With mBJ, we obtain for Cd₂MgS₅Zn₂ (R3m) (P = 6 GPa) a calculated minimum direct band gap of 3.175 eV.